Q: What does PBEsol give for a neutral Te vacancy (next to 3 In) in AgIn2Te3I (P1) (28-atom cell, from the pure elements)?
A: The formation enthalpy is 1.86 eV.